SiH3N(CH3)2 on tetragonal MoSi2(112) with Si termination | rev-vdW-DF2 | vibrational zero-point energy change accompanying adsorption 0.06 eV | q_ads (Bader) -0.06 e | ΔΦ upon adsorption (1 adsorbate per 1.24 nm²) -0.99 eV | highest adsorbate normal-mode frequency (harmonic approximation) 3028 1/cm
O2 on Co/Si-terminated CoSi2(110) | rev-vdW-DF2 | vibrational zero-point energy change accompanying adsorption 0.04 eV | q_ads (Bader) -1.59 e | ΔΦ upon adsorption (1 adsorbate per 1.21 nm²) 0.32 eV | highest adsorbate normal-mode frequency (harmonic approximation) 601 1/cm
adsorbed Ni(CO)4 on Ni(111) | rev-vdW-DF2 (remark: some starts fell apart, so it may be short-lived) | vibrational zero-point energy change accompanying adsorption -0.02 eV | q_ads (Bader) -0.58 e | ΔΦ upon adsorption (1 adsorbate per 0.85 nm²) 0.32 eV | highest adsorbate normal-mode frequency (harmonic approximation) 2072 1/cm
MoHCp(CO)3 adsorbed on Mo(110) | rev-vdW-DF2 (remark: some starts fell apart, so it may be short-lived) | vibrational zero-point energy change accompanying adsorption -0.08 eV | q_ads (Bader) -2.77 e | ΔΦ upon adsorption (1 adsorbate per 1.75 nm²) -0.54 eV | highest adsorbate normal-mode frequency (harmonic approximation) 3159 1/cm